Computed values

| Formula | Symmetry | System | Theory | Remark | Result |
|---|---|---|---|---|---|
| Pt4NiCu5(100) | C2/m | d_slab = 13.0 Å | HSE06 | - | calculated E_gap 0.00 eV |
| CaMgAg2Au3 | C2 | - | PET-OMAD-S (machine-learned potential) | - | enthalpy of formation -0.44 eV/atom |
| ScHfZn2(110) | P4/mmm | d_slab = 6.9 Å | optB88-vdW | - | electronic DOS in a window of about ±0.2 eV centered on the Fermi energy 1.169 states/eV per atom |
| SnPtS2Se2 | Cm | two-dimensional (2D) nanosheet, 4 ML | optB86b-vdW | doubtful | electron work function 4.74 eV |